Computed values

- intermetallic Pd₂In₃, film, in (100) orientation,, approx. thickness 11 Å, Sn instead of the outermost In: DFT (PBEsol) (remark: doubtful) near-Fermi-level density of states (DOS, window half-width ≈ 0.2 eV) 0.301 states/eV per atom
- intermetallic BaZnIn₃ (100) surface in I4mm, 9.4 Å thick: DFT (PBEsol) near-Fermi-level density of states (DOS, window half-width ≈ 0.2 eV) 0.639 states/eV per atom
- intermetallic Fe₂Co₂PtNi (11-20) surface in P-3m1, 8.1 Å thick: r2SCAN+rVV10 near-Fermi-level density of states (DOS, window half-width ≈ 0.2 eV) 0.556 states/eV per atom, spin polarization near the Fermi level -55.32 %, max. atomic spin moment m_s 3.245 μB
- intermetallic W₇Ag in Cmmm: vdW-DF3-opt2 near-Fermi-level density of states (DOS, window half-width ≈ 0.2 eV) 0.501 states/eV per atom
- intermetallic PtAu₅ (010) surface in Cmmm, 17.9 Å thick: HSE03 (remark: doubtful: the k-mesh, or the interpolation on it, may be too coarse) near-Fermi-level density of states (DOS, window half-width ≈ 0.2 eV) 0.241 states/eV per atom
- VCo3Ni3 in P63/m, (0001) surface, 10.0 Å film: DFT (PBEsol) (remark: doubtful) near-Fermi-level density of states (DOS, window half-width ≈ 0.2 eV) 0.996 states/eV per atom, spin polarization near the Fermi level -40.70 %, max. atomic spin moment m_s 1.542 μB
- MgLaNiAl in Cmc21, (110) surface, 4.0 Å film: HISS+SOC near-Fermi-level density of states (DOS, window half-width ≈ 0.2 eV) 0.642 states/eV per atom
- tantalum molybdenum selenide TaMoSe₄ in Pm, free-standing 2D crystal, 3-layer slab: optB86b-vdW near-Fermi-level density of states (DOS, window half-width ≈ 0.2 eV) 0.563 states/eV per atom
- Fe5Ga in C2/m, (100) surface, 6.9 Å film: hybrid DFT (HSE06) near-Fermi-level density of states (DOS, window half-width ≈ 0.2 eV) 0.345 states/eV per atom, spin polarization near the Fermi level -22.26 %, max. atomic spin moment m_s 3.140 μB
- TaW2SnS8 in Cm, sheet, 1 layer: DFT-LDA near-Fermi-level density of states (DOS, window half-width ≈ 0.2 eV) 0.378 states/eV per atom
- Ti2TaFe in P4/mmm: DFT (PBEsol) near-Fermi-level density of states (DOS, window half-width ≈ 0.2 eV) 0.809 states/eV per atom, Fermi velocity averaged over the Fermi surface 3.545 10⁵ m/s, VRH shear modulus G 66.19 GPa, aggregate Young's modulus Y (VRH) 176.7 GPa, C11 319.8 GPa, C12 97.74 GPa
- intermetallic CaAu₂Al (11-20) surface in R-3m, 8.9 Å thick: DFT (r2SCAN) (remark: doubtful) near-Fermi-level density of states (DOS, window half-width ≈ 0.2 eV) 0.606 states/eV per atom
- barium cobalt oxide BaCoO₃ in Cmcm, (100) surface plane, 5.7 Å thick: vdW-DF-C09 near-Fermi-level density of states (DOS, window half-width ≈ 0.2 eV) 0.912 states/eV per atom, spin polarization near the Fermi level -46.52 %, max. atomic spin moment m_s 1.328 μB
- palladium germanide Pd₂Ge₃ in Pnma, (100) surface plane, 8.4 Å thick: DFT (r2SCAN) (remark: doubtful) near-Fermi-level density of states (DOS, window half-width ≈ 0.2 eV) 0.652 states/eV per atom
- V3W5 in P4/mmm, (110) surface, 8.7 Å film: hybrid DFT (HSE06) (remark: doubtful) near-Fermi-level density of states (DOS, window half-width ≈ 0.2 eV) 0.500 states/eV per atom
- intermetallic TiNi₈ (101) surface in I4/mmm, 12.7 Å thick: DFT (r2SCAN) near-Fermi-level density of states (DOS, window half-width ≈ 0.2 eV) 0.979 states/eV per atom, spin polarization near the Fermi level -57.02 %, max. atomic spin moment m_s 0.744 μB
- tantalum vanadium gallium carbide TaV₃Ga₂C₂ in P3m1, (11-20) surface plane, 7.4 Å thick: DFT (PBEsol) near-Fermi-level density of states (DOS, window half-width ≈ 0.2 eV) 0.771 states/eV per atom
- intermetallic SrHfPt (100) surface in P4/nmm, 4.7 Å thick: DFT-LDA near-Fermi-level density of states (DOS, window half-width ≈ 0.2 eV) 0.978 states/eV per atom
- intermetallic Au₃GaSn (001) surface in P2₁/m, 8.6 Å thick: hybrid DFT (HSE06) near-Fermi-level density of states (DOS, window half-width ≈ 0.2 eV) 0.348 states/eV per atom
- intermetallic Mo₆Ni₇ (10-11) surface in R-3m, 8.0 Å thick: DFT-LDA near-Fermi-level density of states (DOS, window half-width ≈ 0.2 eV) 1.273 states/eV per atom
- titanium vanadium carbide TiV₂C₂ in R-3m, (11-20) surface plane, 10.3 Å thick: DFT (PBEsol) near-Fermi-level density of states (DOS, window half-width ≈ 0.2 eV) 0.613 states/eV per atom
- intermetallic Pt₅Cu₂Ga (100) surface in Pbam, 13.4 Å thick: DFT (r2SCAN) near-Fermi-level density of states (DOS, window half-width ≈ 0.2 eV) 0.613 states/eV per atom
- NbNiSi in P4/nmm, (100) surface, 7.1 Å film: DFT (r2SCAN) near-Fermi-level density of states (DOS, window half-width ≈ 0.2 eV) 0.901 states/eV per atom
- yttrium hafnium nitride Y₂Hf₂N₃ in C2/m, (010) surface plane, 6.7 Å thick: HISS near-Fermi-level density of states (DOS, window half-width ≈ 0.2 eV) 0.338 states/eV per atom